Computed values

TlAgUSe4 (space group P-1); r²SCAN+rVV10; sizes of spin moments (with spin-orbit coupling, U) 1.56 μB; net spin moment (with spin-orbit coupling) 1.39 μB per formula unit
TaV₂Sn (space group P4/mmm, tetragonal); r2SCAN; sizes of spin moments (with spin-orbit coupling, V) 1.67 μB
Ni8Ir2Ga (space group C2/m); r2SCAN; sizes of spin moments (with spin-orbit coupling, Ir) 0.44 μB; net spin moment (with spin-orbit coupling) 5.11 μB per formula unit
MnTe (space group Pnma); r²SCAN+rVV10; sizes of spin moments (with spin-orbit coupling, Mn) 4.27 μB
BiCrAsO₆ (space group C2, monoclinic); r²SCAN+U; sizes of spin moments (with spin-orbit coupling, Cr) 1.69 μB
Ni2CrSnO6 (space group R3); r²SCAN+U; sizes of spin moments (with spin-orbit coupling, Ni) 1.53 μB; sizes of spin moments (with spin-orbit coupling, Cr) 2.29 μB; net spin moment (with spin-orbit coupling) 6.00 μB per formula unit
Fe2Co3Ir2 (space group C2/m); r2SCAN; sizes of spin moments (with spin-orbit coupling, Fe) 2.97 μB; sizes of spin moments (with spin-orbit coupling, Co) 1.98 μB; sizes of spin moments (with spin-orbit coupling, Ir) 0.33 μB; net spin moment (with spin-orbit coupling) 12.00 μB per formula unit
YTa₂Fe₉ (space group R-3m, rhombohedral); r2SCAN; sizes of spin moments (with spin-orbit coupling, Y) 0.28 μB; sizes of spin moments (with spin-orbit coupling, Ta) 0.67 μB; net spin moment (with spin-orbit coupling) 18.45 μB per formula unit
GaCrIrO₆ (space group P4₂nm, tetragonal); r²SCAN+U; sizes of spin moments (with spin-orbit coupling, Cr) 2.10 μB; sizes of spin moments (with spin-orbit coupling, Ir) 0.26 μB
Cs₃Y₂PuSe₆ (space group C2/m, monoclinic); r²SCAN+rVV10; sizes of spin moments (with spin-orbit coupling, Pu) 4.65 μB; net spin moment (with spin-orbit coupling) 4.86 μB per formula unit
LaAm5N6 (space group C2/m); r2SCAN; sizes of spin moments (with spin-orbit coupling, N) 0.29 μB; net spin moment (with spin-orbit coupling) 29.18 μB per formula unit
Na₃Bi₂PuS₆ (space group C2/m, monoclinic); r2SCAN; sizes of spin moments (with spin-orbit coupling, Pu) 4.56 μB
TlRuOsO₆ (space group Ima2, orthorhombic); r2SCAN; sizes of spin moments (with spin-orbit coupling, Ru) 1.05 μB; sizes of spin moments (with spin-orbit coupling, Os) 0.48 μB
TiV₂Te₆ (space group C2/m, monoclinic); r²SCAN+rVV10; sizes of spin moments (with spin-orbit coupling, Ti) 0.20 μB; sizes of spin moments (with spin-orbit coupling, V) 1.71 μB; net spin moment (with spin-orbit coupling) 3.26 μB per formula unit
Ta₅VSn₂ (space group P-4m2, tetragonal); r2SCAN; sizes of spin moments (with spin-orbit coupling, V) 1.32 μB
MnAu₆In₂ (space group P4₂/mnm, tetragonal); r2SCAN; sizes of spin moments (with spin-orbit coupling, Mn) 4.21 μB
CsMnI₃ (cesium manganese iodide) (space group P6₃/mmc, hexagonal); r²SCAN+U+rVV10; sizes of spin moments (with spin-orbit coupling, Mn) 4.60 μB
CoPtTeO6 (space group P42nm); r²SCAN+U; sizes of spin moments (with spin-orbit coupling, Co) 2.56 μB
Bi2CuPtO6 (space group P21/c); r²SCAN+U; sizes of spin moments (with spin-orbit coupling, Cu) 0.64 μB
CuCm₄O₇ (space group C2/m, monoclinic); r2SCAN; sizes of spin moments (with spin-orbit coupling, Cu) 0.45 μB
Li₂Tl₂PuS₄ (space group C2/m, monoclinic); r2SCAN; sizes of spin moments (with spin-orbit coupling, Pu) 3.85 μB; net spin moment (with spin-orbit coupling) 3.86 μB per formula unit
Fe₂Pd₉Sn (space group P4/mmm, tetragonal); r2SCAN; sizes of spin moments (with spin-orbit coupling, Fe) 3.60 μB; net spin moment (with spin-orbit coupling) 9.10 μB per formula unit
TlCrBr₄ (space group C2/c, monoclinic); r²SCAN+U+rVV10; sizes of spin moments (with spin-orbit coupling, Cr) 2.88 μB; net spin moment (with spin-orbit coupling) 3.00 μB per formula unit
Cs2NpBr5Cl (space group I4mm); r²SCAN+rVV10; sizes of spin moments (with spin-orbit coupling, Np) 2.74 μB